Within sX-LDA, GeSi2 (space group Pmna) is found to have a computed smallest direct gap of 0.646 eV.